First-principles data

SnBiSbTe4 (space group C2/m), ultrathin sheet, 1-layer by rev-vdW-DF2 => cleavage energy 0.34 J/m2
BiSb3Se2Te4 (space group Cm), ultrathin sheet, N = 2 layers by PET-OMat-S+D3(BJ) (machine-learned potential) => cleavage energy 0.40 J/m2
InAl2GaSe6 (space group Cm), ultrathin sheet, N = 2 layers by PET-OMAD-S+D3(BJ) (machine-learned potential) => cleavage energy 0.66 J/m2
MoTeSe (space group C2/m), ultrathin sheet, 1-layer by PET-MAD-S 1.6+D3(BJ) (machine-learned potential) => cleavage energy 0.43 J/m2